DFT results

Calculations on wurtzite GaN with Sc on 41.7% of the cation sites ((0001) film at +2% biaxial strain, one quasi-random Ga28Sc20N48 cell) with r2SCAN+rVV10 (remark: not checked against measurements) yield an a-axis lattice constant of 3.400 Å and a c-axis lattice constant of 5.036 Å. Calculations on layered hexagonal (held flat) Al0.75Sc0.25N with Ga on 33.3% of the cation sites (stress-free, one quasi-random Al20Ga16Sc12N48 cell) with r2SCAN+rVV10 yield an a-axis lattice constant of 3.404 Å and a c-axis lattice constant of 4.386 Å. Calculations on nonpolar layered hexagonal AlN in which the layers are held flat and indium substitutes for 16.7% of the cations by filling neighboring basal layers in sequence (unstrained Al40In8N48 supercell) with LDA (remark: not checked against measurements) yield an a-axis lattice constant of 3.356 Å and a c-axis lattice constant of 4.290 Å. Calculations on ZnIr5Mg2B2 [P4/mbm] with r²SCAN yield a cell parameter a of 9.389 Å and a c lattice constant of 2.921 Å.